Simulation summary

Crystal; Space group; Case; Theory; Work function Φ [eV]
La5O12Pd2; C2/m, No. 12; (001)-oriented surface, LaO2-terminated, with 2 O beneath; r2SCAN; 5.06
CEr2Fe2Si2; C2/m, No. 12; (100)-oriented surface, terminated by half a layer of Er, with C beneath; r2SCAN; 3.14
CaRh2Sn2; P4/nmm; (101) surface, ending in 2 Ca over RhSn; r2SCAN; 2.73
HfNZr3; Pmn2_1, No. 31; (001)-oriented surface, terminated by half a layer of N, with HfZr3 beneath; r2SCAN; 4.26
LaPtGe; I41md; (001) surface, ending in half a plane of La over Pt; r2SCAN; 2.52
SmAgSi; P-62m; (11-21) surface, ending in AgSi over Sm; r2SCAN; 3.63
LaNiPdSi2; I-4m2, No. 119; (101)-oriented surface, Pd-terminated, with Si beneath; r2SCAN; 4.80
EuGe3Rh; I4mm, No. 107; (101)-oriented surface, terminated by half a layer of Eu, with Ge beneath; r2SCAN; 3.20
AlB8Ni9; Cmcm, No. 63; (001)-oriented surface, terminated by half a layer of Ni, with 2 B beneath; r2SCAN; 5.43
CaGe2Ru2; I4/mmm, No. 139; (103)-oriented surface, Ru-terminated, with Ge beneath; r2SCAN; 4.33
EuAu3(CN)6·3H2O; P63/mcm; (10-11) surface, ending in N (out of N2O) over H (out of EuCHO), C (out of CH), H, half a plane of N, O (out of NO), half a plane of C, N, C, 2.5 Au (out of 3 Au), C, N, half a plane of C, N (out of NO), half a plane of N, H, CH, EuCO (out of EuCHO) and H; r2SCAN+rVV10; 7.05
AgNi4Zr; F-43m, No. 216; (100)-oriented surface, Ag-terminated, with 2 Ni beneath; r2SCAN; 4.57
Cr3InTe8V; R3m, No. 160; (0001)-oriented surface, V-terminated, with 3 Te beneath; r2SCAN+rVV10; 5.07
SrCa3Al8; R3m; (01-12) surface, ending in SrCa over 2 Al; r2SCAN; 2.59
Ba2FeN2Ni2; Cmce, No. 64; (001)-oriented surface, Ba-terminated, with N beneath; r2SCAN; 1.34
S8Zr21; I4/m, No. 87; (110)-oriented surface, S-terminated, with 3 Zr beneath; r2SCAN; 3.50
Pd5Te; C2/m, No. 12; (001)-oriented surface, Pd-terminated, with Pd and Pd beneath; r2SCAN; 4.83
La6O5Se9Ti3; C2/m, No. 12; (201)-oriented surface, terminated by half a layer of Se, with Ti beneath; r2SCAN; 3.97
A15 Mo3Sn; -; (100)-oriented surface, Mo2Sn-terminated, with Mo beneath; r2SCAN; 4.49
SrMgSi2; Pnma; (100) surface, ending in Mg over Si; r2SCAN; 3.66
Rh2MnAl; Fm-3m; (111) surface, ending in Rh over Al; r2SCAN; 4.41
IrLi2Si3; P6_3/mmc, No. 194; (10-11)-oriented surface, terminated by Li (out of LiSi), with 2 Si, Ir, 2 Si, Li, LiSi and Ir beneath; r2SCAN; 3.89
D022 Ni3V; -; (101)-oriented surface, terminated by half a layer of Ni, with Ni and V beneath; r2SCAN; 4.65
Ga4HfV2; I4/mmm, No. 139; (110)-oriented surface, HfGa2-terminated, with Ga beneath; r2SCAN; 4.06
Nb4NiP; P4/mcc, No. 124; (001)-oriented surface, terminated by half a layer of NiP, with 4 Nb beneath; r2SCAN; 4.31
LaSi10; P6_3/mmc, No. 194; (10-10)-oriented surface, terminated by 2 Si, with 2 Si and Si beneath; r2SCAN; 4.56
ErTiGe; P4/nmm; (100) surface, ending in ErTiGe over ErTiGe; r2SCAN; 3.57
AlDy2Ni2; Immm, No. 71; (001)-oriented surface, Dy-terminated, with Ni2Al beneath; r2SCAN; 2.39
AlPdSm; Pnma, No. 62; (001)-oriented surface, Sm-terminated, with Pd beneath; r2SCAN; 3.13
Ru2Y5; C2/c, No. 15; (100)-oriented surface, Y-terminated, with Ru beneath; r2SCAN; 2.57
BiCGaY4; Cmcm, No. 63; (001)-oriented surface, Y2GaCBi-terminated, with 2 Y beneath; r2SCAN; 3.38
Ba3O9Ru2; R-3c, No. 167; (10-11)-oriented surface, terminated by O (out of BaO2), with BaO (out of BaO2) and O beneath; r2SCAN; 4.86